Computed values

Task: estimate the DFT (r2SCAN) result for Ga7InO12(110) surface (space group P-1).
Answer: surface formation energy 0.61 J/m2

Q: What does DFT (r2SCAN) give for N2OTi2(11-3) surface (space group P1)?
A: The surface formation energy is 1.22 J/m2.

Q: What does DFT (r2SCAN) give for Li16NbO48Ta15(010) surface (space group Cm) (remark: perhaps lowered by a distortion)?
A: The surface formation energy is 0.91 J/m2.

Q: What does r2SCAN+rVV10 give for lithium metaantimonate(11-23) surface (space group R3c) (remark: may be polar)?
A: The surface formation energy is 1.91 J/m2.